First-principles data

HSE06 on r²SCAN+rVV10 geometries predicts that tetragonal (P42/nmc) Hf0.75Zr0.25O2 with Sc on 6.25% of the cation sites and compensating vacancies on 1.56% of the O sites (stress-free, one quasi-random Hf23Zr7Sc2O63 cell) (remark: the same calculation in r2SCAN+rVV10 missed its lab check) has an energy relative to the polar Pca21 phase of 46.3 meV per formula unit.
DFT-PBEsol predicts that antipolar orthorhombic (Pbca) Hf$_{0.5}$Zr$_{0.5}$O$_2$ doped with 6.25 cat.% Tb, charge-compensated by oxygen vacancies on 1.56% of the O sites (relaxed lattice parameters and positions (zero stress), one Hf$_{15}$Zr$_{15}$Tb$_2$O$_{63}$ SQS, no configurational averaging) (remark: not checked against measurements) has an energy relative to the polar Pca21 phase of -9.8 meV per formula unit.
DFT-PBEsol gives monoclinic P21/c Hf$_{0.25}$Zr$_{0.75}$O$_2$ with 6.25% cation-site Ca doping and 3.12% of O sites vacant for charge compensation (relaxed lattice parameters and positions (zero stress), one Zr$_{23}$Hf$_7$Ca$_2$O$_{62}$ SQS, no configurational averaging) (remark: not checked against measurements) an energy relative to the polar Pca21 phase of -42.2 meV per formula unit.
DFT (LDA) predicts that antipolar orthorhombic (Pbca) Hf$_{0.25}$Zr$_{0.75}$O$_2$ doped with 6.25 cat.% Gd, charge-compensated by oxygen vacancies on 1.56% of the O sites (relaxed lattice parameters and positions (zero stress), one Zr$_{23}$Hf$_7$Gd$_2$O$_{63}$ SQS, no configurational averaging) (remark: not checked against measurements) has an energy relative to the polar Pca21 phase of -10.1 meV per formula unit.
r²SCAN+rVV10 predicts that (Sr, Mo)-codoped t-HfO$_2$ (P42/nmc) with dopants on 3.12% and 3.12% of cation sites, respectively (relaxed lattice parameters and positions (zero stress), one Hf$_{30}$SrMoO$_{64}$ SQS, no configurational averaging) (remark: this method missed its lab check; the tetragonal cell is distorted, and is tetragonal only on average) has an energy relative to the polar Pca21 phase of 39.7 meV per formula unit.
DFT-PBEsol gives Hf$_{0.75}$Zr$_{0.25}$O$_2$ in the tetragonal P42/nmc phase with 3.12% titanium substitution on the cation sublattice (relaxed lattice parameters and positions (zero stress), one Hf$_{23}$Zr$_8$TiO$_{64}$ SQS, no configurational averaging) (remark: the same calculation in r2SCAN+rVV10 missed its lab check) an energy relative to the polar Pca21 phase of 55.5 meV per formula unit.
HSE06 on r²SCAN+rVV10 geometries gives antipolar o-ZrO$_2$ (Pbca) doped with 6.25 cat.% Sc and with Cl on 3.12% of the anion sites (relaxed lattice parameters and positions (zero stress), one Zr$_{30}$Sc$_2$O$_{62}$Cl$_2$ SQS, no configurational averaging) (remark: not checked against measurements) an energy relative to the polar Pca21 phase of -10.9 meV per formula unit.
DFT-r2SCAN predicts that monoclinic (P21/c) HfO2 with Ca on 6.25% of the cation sites and Nb on 12.5% of the cation sites (stress-free, one quasi-random Hf26Nb4Ca2O64 cell) (remark: not checked against measurements) has an energy relative to the polar Pca21 phase of -74.9 meV per formula unit.